Simulation summary

HgBaSe2 in Amm2; PBEsol; B0: 35 GPa
Au2ThRb2Te4 in C2/m; r2SCAN; B0: 19 GPa
Zr2OS in P63/mmc; MACE-MPA-0 (machine-learned potential); B0: 181 GPa
InSc6N7 in I4/mmm; PET-OMAD-S (machine-learned potential); B0: 195 GPa
Al2Au2MgBa in P-3m1; HSE06; B0: 62 GPa
Mg5CdS5Se in P3m1; PET-OMAD-S (machine-learned potential); B0: 55 GPa
Al5In2As4P3 in R3m; PBEsol; B0: 72 GPa
La2O2Te (lanthanum oxytelluride) in I4/mmm; PBEsol; B0: 74 GPa
AlNiMoW in F-43m; PET-OMat-S (machine-learned potential); B0: 202 GPa
ordered Mg0.75Hg0.25O in P-43m; PBEsol; B0: 112 GPa
Hg4Mg2TeSSe4 in C2/m; PET-MAD-S 1.6 (machine-learned potential); B0: 58 GPa
ScRuNiAl in F-43m; HSE06; B0: 165 GPa
K2CsOBr in P4/mmm; MACE-MPA-0 (machine-learned potential); B0: 20 GPa
LuGeTe3 in P-31m; rev-vdW-DF2; B0: 25 GPa
HfNF in R-3m; PET-MAD-S 1.6 (machine-learned potential); B0: 196 GPa
Mo3Ta2Ti in Cmm2; EAM (force field); B0: 200 GPa
hcp strontium; r2SCAN; B0: 12 GPa [measured: Sr (Fm-3m): bulk modulus = 12.08 GPa (298 K, isothermal)]
SrCdOTe in P63mc; HSE06; B0: 46 GPa
CaSn2Sb in P4/mmm; LDA; B0: 53 GPa
Nb2Ta5 in R-3m; PET-OMAD-S (machine-learned potential); B0: 166 GPa
Ir5W3 in Amm2; PBEsol; B0: 374 GPa
ordered Zr0.5Ti1.5Ge in I4mm; PBEsol; B0: 135 GPa
In7As4Sb3 in R3m; PBEsol; B0: 49 GPa
PtSn2S2Se4 in P3m1; rVV10; B0: 42 GPa